Calculated properties

When the reaction N-H* + Hf(MeCp)2Me2 → N-Hf(MeCp)2Me* + CH4 (Hf(MeCp)2Me2 = dimethylbis(methylcyclopentadienyl)hafnium) on a-Si<sub>3</sub>N<sub>4</sub> slab terminated by NH<sub>2</sub> (4.3 nm⁻²) and NH (4.3 nm⁻²) (2.33 nm² cell) is calculated with r²SCAN+rVV10 (remark: this method missed its lab check on barriers; its edge-sharing tetrahedra may be unusually reactive; one patch of a glass that a learned potential made; the slab has a lower form), the activation barrier (from the adsorbed state) is 1.01 eV and the transition-state energy (relative to the separated reactants) is 0.11 eV.

We ran r²SCAN+rVV10 on the etch step (*Si)SiF3 + *Si-F → *Si + *Si + SiF4(g) (SiF4 leaving, with a neighbour's F; once the site has reacted with 2 F2) on Si(100)-(2×1), with one F on each dimer atom (1.18 nm² cell) (remark: this method missed its lab check on barriers) and found that its activation barrier is 1.50 eV and its reverse barrier (from the adsorbed products) is 1.01 eV.

We ran r²SCAN+rVV10 on the reaction O-H* + Si2Cl6 → O-SiCl3* + SiHCl3 (first ligand exchange; SiCl3 = trichlorosilyl) on α-cristobalite SiO<sub>2</sub>(101) slab with 4.9 single Si–OH groups per square nanometer of surface (1.63 nm² cell) (remark: this method missed its lab check on barriers; a higher saddle may lie on the way) and found that its activation barrier (from the adsorbed state) is 1.57 eV, its transition-state energy (relative to the separated reactants) is 0.94 eV, its reverse barrier (from the adsorbed products) is 2.62 eV and its overall barrier (largest rise from any state to a later one, desorption included) is 1.57 eV.

We ran rev-vdW-DF2//r²SCAN+rVV10 on the reaction Ru(dmbd)(CO)3 → Ru(CO)3* + dmbd* (Ru(dmbd)(CO)3 = tricarbonyl(2,3-dimethylbutadiene)ruthenium) at a full inhibitor layer of aniline (bound by aniline → C6H6N* + ½ H2; 4.5 per nm²) on bare TiN(100) (1.78 nm² cell) (remark: not checked against measurements; from a constrained structure, not a true saddle; its electronic state is in doubt; the inhibitors move aside, over an unknown barrier) and found that its activation barrier (from the adsorbed state) is 6.23 eV.